Calculated properties

| Compound | Case | Theory | Remark | Result |
|---|---|---|---|---|
| antiparallel BL PtSe2 in the AbC AcB → AbC BaC sliding transition | under a normal load of 1 GPa, stacking sequence read from the bottom, uppercase = anion | rev-vdW-DF2 | not checked against measurements | lattice parameter fixed to that of the isolated monolayer 3.713 Å; change in the vacuum-to-vacuum electric potential difference, top minus bottom -195.9 mV; 2D ferroelectric polarization (half the magnitude of the out-of-plane dipole change per area on switching) 0.867 pC/m; single-layer 2D elastic constant C11 71.7 N/m; single-layer 2D elastic constant C12 19.9 N/m |
| a 5-layer stack of WSe2 in AbA BcB AbA BcB CaC stacking | sites lettered from the bottom, anions in capitals | r²SCAN+rVV10 | - | lattice parameter fixed to that of the isolated monolayer 3.303 Å; electrostatic potential offset between vacuum plateaus (top minus bottom) -96.4 mV; OOP 2D polarization (positive when pointing up) -0.854 pC/m |
| stack of α-In2Se3 (fourfold side up), α-In2Se3 (fourfold side down) and α-In2Se3 (fourfold side down) (bottom to top) in AcBbA CbBaC AbBcA stacking | stacking order: bottom → top, anions: uppercase | r²SCAN+rVV10 | not checked against measurements | lattice parameter fixed to that of the isolated monolayer 4.028 Å; magnitude of the electrostatic potential step across a lone α-In2Se3 layer on this lattice 1.364 V |
| an antiparallel bilayer of ZrSe2 sliding from AbC AcB to AbC BaC stacking | at -2% biaxial strain, sites lettered from the bottom, anions in capitals | LDA | not checked against measurements | lattice constant (fixed at the monolayer value under this strain) 3.635 Å; single-layer 2D elastic constant C11 61.3 N/m; single-layer 2D elastic constant C12 12.1 N/m |